Simulation summary

* Mn-doped 3C-SiC (F-43m) with 3.12% of the C sites substituted (1.5×10²¹ cm⁻³), periodic array of neutral dopants, undoped r2SCAN lattice, site symmetry m, no SOC: r2SCAN (remark: not checked against measurements; another form is close in energy, and other methods may prefer it; the valence band edge is ill-defined) Mn d-band center (minority spin, in the conduction band) relative to the valence band maximum 3.35 eV, minority-spin Mn d resonant band minimum in the conduction band relative to the VBM 2.00 eV, E_top(Mn d, minority spin, in CB) − E_VBM 4.69 eV, occupation of the minority-spin Mn d state in the CB 0.0 %, Mn weight of the minority-spin Mn d level in the CB 42 %
* F-43m SiGe host with manganese incorporated at 1.56% of the silicon lattice positions (3.7×10²⁰ cm⁻³), ordered alloy, periodically repeated neutral dopants, lattice constants fixed at the undoped r2SCAN values, no SOC: TASK on r2SCAN geometries (remark: not checked against measurements; its carriers are neither clearly free nor bound; the valence band edge is ill-defined) Mn d-band center (minority spin, in the conduction band) relative to the valence band maximum 2.22 eV, minority-spin Mn d resonant band minimum in the conduction band relative to the VBM 1.77 eV, E_top(Mn d, minority spin, in CB) − E_VBM 2.85 eV, occupation of the minority-spin Mn d state in the CB 0.0 %, Mn weight of the minority-spin Mn d level in the CB 37 %